Computed values

SICl (space group P1) by HSE06+D3 -> volume 37 Å³ per atom